First-principles data

Task: estimate the rev-vdW-DF2 result for a neutral Ge-on-Te antisite defect (GeTe) (3-fold site) in GeBi<sub>2</sub>Te<sub>4</sub> (R-3m) (relative to the pure elements, supercell of 28 atoms).
Answer: formation energy 1.5 eV

Task: estimate the LAK result for a neutral Zr vacancy in ZrTiO4 (I-4m2) (30-atom cell, from the pure elements) (remark: doubtful: it includes the strain energy of another functional's geometry).
Answer: formation energy 17.5 eV

Task: estimate the DFT (PBEsol) result for a neutral Cu vacancy (site 4 of 5) in Cu7Zn (P2/m) (32-atom cell, Zn-rich).
Answer: formation energy 1.1 eV

Task: estimate the DFT (PBEsol) result for a neutral missing O atom (VO) (next to 1 Al and 3 Ga) in Ga<sub>2</sub>Al<sub>2</sub>SiO<sub>8</sub> (C2/m) (relative to the pure elements, supercell of 39 atoms).
Answer: formation energy 5.8 eV

Task: estimate the DFT (PBE) result for a neutral missing Sn atom (VSn) (site 1 of 3) in ordered Si<sub>0.5</sub>Sn<sub>0.5</sub> (P3m1) (Si-rich limit, 24-atom supercell) (remark: doubtful: it includes the strain energy of another functional's geometry).
Answer: formation energy 1.8 eV

Task: estimate the AM05 result for a neutral missing Cr atom (VCr) in chromium(III) nitride (I4/mmm) (Cr-rich limit, 32-atom supercell) (remark: doubtful: it includes the strain energy of another functional's geometry).
Answer: formation energy 1.7 eV

Q: What does SevenNet-l3i5+D3(BJ) (machine-learned potential) give for a neutral missing Mg atom (VMg) (site 2 of 2) in ordered Mg<sub>0.8</sub>Zn<sub>0.2</sub>O (R-3m) (relative to the pure elements, supercell of 40 atoms)?
A: The formation energy is 7.6 eV.

Task: estimate the PBE+D3(BJ) result for a neutral missing Se atom (VSe) in WMoS<sub>3</sub>Se (Cm) (relative to the pure elements, supercell of 36 atoms).
Answer: formation energy 2.7 eV

Q: What does PW91 give for a neutral B interstitial in MoN (P63/mmc) (32-atom cell, N-rich) (remark: doubtful: it includes the strain energy of another functional's geometry)?
A: The formation energy is 4.3 eV.

Task: estimate the DFT (PBEsol) result for a neutral N vacancy (next to 5 Nb and 1 Ta) in TaNb3N4 (Imm2) (32-atom cell, from the pure elements).
Answer: formation energy 3.1 eV

Q: What does DFT (PBE) give for a neutral C vacancy in Zr2CN (P4/mmm) (32-atom cell, from the pure elements) (remark: doubtful: it includes the strain energy of another functional's geometry)?
A: The formation energy is 1.2 eV.

Task: estimate the SevenNet-l3i5 (machine-learned potential) result for a neutral Pd-on-Zn antisite defect (PdZn) in Ti<sub>2</sub>PdZn (P4/mmm) (32-atom supercell at +2% equibiaxial strain parallel to (001), pure elements as reservoirs).
Answer: formation energy -0.6 eV